Task: estimate the HSE06 result for Pd6Au2Zn3Cd (I4mm).
Answer: D(E) averaged from about 0.4 eV below to about 0.4 eV above EF 0.193 states/eV per atom

Q: What does PBEsol give for Zr8FeNi3 (P422)?
A: The D(E) averaged from about 0.4 eV below to about 0.4 eV above EF is 1.175 states/eV per atom, the isotropic shear modulus μ (Hill approximation) is 26.32 GPa, the VRH Young's modulus is 73.91 GPa, the maximum zone-centre vibrational frequency of the computational cell is 221.8 cm⁻¹, the mixing energy relative to Zr2Ni and Zr2Fe in the I4/mcm structure is 4.884 meV per atom and the ν_VRH is 0.404.

Task: estimate the PBEsol result for δ-AuSn (P6_3/mmc).
Answer: D(E) averaged from about 0.4 eV below to about 0.4 eV above EF 0.333 states/eV per atom

Task: estimate the r²SCAN+SOC result for FeIr5 (Cmmm) (+2.4% uniaxial strain parallel to [100]).
Answer: D(E) averaged from about 0.4 eV below to about 0.4 eV above EF 0.919 states/eV per atom, maximum local spin moment 3.205 μB and magnitude of the largest atomic orbital magnetic moment 0.080 μB

Q: What does WC give for RuPd3Al4 (Im-3m)?
A: The D(E) averaged from about 0.4 eV below to about 0.4 eV above EF is 0.434 states/eV per atom.

Q: What does r²SCAN+SOC give for PtAl5 (I4/mcm)?
A: The D(E) averaged from about 0.4 eV below to about 0.4 eV above EF is 0.226 states/eV per atom.

Q: What does r²SCAN+SOC give for Ta2TiCo9 (P-3m1) ((0001) in-plane biaxial strain of +3%, no out-of-plane cell relaxation)?
A: The D(E) averaged from about 0.4 eV below to about 0.4 eV above EF is 0.999 states/eV per atom, the E_strain is 37.49 meV per atom and the average in-plane stress (σxx + σyy)/2 (tensile > 0) is 16.39 GPa.

Q: What does SCAN give for Mn3WV8 (P-4m2) (remark: doubtful)?
A: The D(E) averaged from about 0.4 eV below to about 0.4 eV above EF is 0.922 states/eV per atom, the spin polarisation of the electronic states near the Fermi level is 11.27 % and the maximum local spin moment is 3.423 μB.

Task: estimate the BEEF-vdW result for In3Te2 (C2/m).
Answer: D(E) averaged from about 0.4 eV below to about 0.4 eV above EF 0.391 states/eV per atom

Q: What does HISS give for Ca4Co4BCSi2 (C2/m)?
A: The D(E) averaged from about 0.4 eV below to about 0.4 eV above EF is 0.291 states/eV per atom and the mixing energy relative to Ca2Co2CSi and Ca2Co2BSi in the Immm structure is 4.969 meV per atom.

Task: estimate the HSE06+D3(BJ) result for NbSe2 (C2/m).
Answer: D(E) averaged from about 0.4 eV below to about 0.4 eV above EF 0.429 states/eV per atom and maximum zone-centre vibrational frequency of the computational cell 337.6 cm⁻¹

Q: What does rVV10 give for AgBrCl (P2/m)?
A: The D(E) averaged from about 0.4 eV below to about 0.4 eV above EF is 0.665 states/eV per atom.